First-principles data

Compound & Space group & Case & Functional & Remark & Result \\
\hline
In$_2$AlPAs$_2$ & Cm, monoclinic & - & PBE+D3(BJ) & doubtful: the result may owe much to the strain of another method's geometry & hole effective mass (harmonic mean over directions) 0.147 m_0 \\
KRbSr$_2$Cl$_6$ & Cmmm, orthorhombic & - & PBE & doubtful & hole effective mass (harmonic mean over directions) 1.868 m_0 \\
CsTlTiF$_6$ & P3m1, trigonal & - & PBE & doubtful & hole effective mass (harmonic mean over directions) 2.862 m_0 \\
AlGa$_2$B$_3$N$_3$As$_3$ & P-62m, hexagonal & - & PBE+D3(BJ) & - & hole effective mass (harmonic mean over directions) 0.190 m_0; G$_H$ 43.62 GPa; polycrystalline Young's modulus (Hill) 110.0 GPa; max. Γ phonon freq. (computed cell) 924.9 cm⁻¹; Poisson's ratio (Hill) 0.261 \\
BiSbSe$_3$ & - & 2D slab & PBE & - & hole effective mass (harmonic mean over directions) 1.416 m_0 \\
BiSbSe$_2$I$_2$ & P2$_1$/m, monoclinic & - & PBE+D3(BJ) & - & hole effective mass (harmonic mean over directions) 1.125 m_0 \\
Bi4S4ICl3 & Pm & - & PBE+D3(BJ) & - & hole effective mass (harmonic mean over directions) 0.715 m_0; mixing energy relative to BiSCl and BiSI in the Pnma structure 7.749 meV per atom \\
Sc$_2$InAl$_2$N$_5$ & Cm, monoclinic & - & PBE & - & hole effective mass (harmonic mean over directions) 0.563 m_0 \\
InAl$_3$As$_3$Sb & Cm, monoclinic & - & PBE & - & hole effective mass (harmonic mean over directions) 0.164 m_0 \\
TiSnSiO$_6$ & P1, triclinic & - & r2SCAN & doubtful & hole effective mass (harmonic mean over directions) 3.771 m_0 \\
SnSiO4 & Pmn21 & - & PBEsol & - & hole effective mass (harmonic mean over directions) 1.545 m_0 \\
CdAlGaTe$_4$ & I-4, tetragonal & - & PBEsol & - & hole effective mass (harmonic mean over directions) 0.247 m_0; G$_H$ 17.34 GPa; polycrystalline Young's modulus (Hill) 43.69 GPa; elastic stiffness coefficient c$_{11}$ 43.66 GPa; elastic stiffness coefficient c$_{12}$ 18.58 GPa; elastic stiffness coefficient c$_{13}$ 25.56 GPa \\